DFT (LDA) predicts that the iron cobalt boride FeCo3B4 (Pmm2) has a density of states N(E) averaged over approximately E_F ± 0.2 eV of 0.453 states/eV per atom, a spin polarization ratio near the Fermi energy of 0.84 % and a largest local magnetic moment (spin contribution) of 0.449 μ_B.
RS-DDH gives SnH7N3O3 (P21/c) a calculated VBM–CBM gap of 7.37 eV.
DFT (r2SCAN) gives In2B3AsSb4 (R3m) an average volume per atom of 23.1 Å³/atom.
non-SCC DFTB+LJ (tight binding) predicts that CH4 (I-43m) (at 1.5 GPa) (remark: doubtful) has an electron effective mass m* of 2.46 m₀.
WC gives the calcium chromium sulfide CaCr2S4 (P2/m) (magnetic ordering: UUD) a magnetization M of 0.29 Bohr magnetons per atom.
hybrid DFT (HSE06) gives the lithium lead fluoride Li2PbF6 (P-31m) a calculated VBM–CBM gap of 5.23 eV.
DFT (r2SCAN) gives the U-Sn compound USn (Pm-3m) a density of states N(E) averaged over approximately E_F ± 0.2 eV of 1.626 states/eV per atom, a ⟨v_F⟩ of 2.255 10⁵ m/s, a spin polarization ratio near the Fermi energy of 68.65 % and a largest local magnetic moment (spin contribution) of 2.987 μ_B.
MACE-MPA-0 (machine-learned potential) gives BeCdSnPbP4 (I-4) an average volume per atom of 23.5 Å³/atom.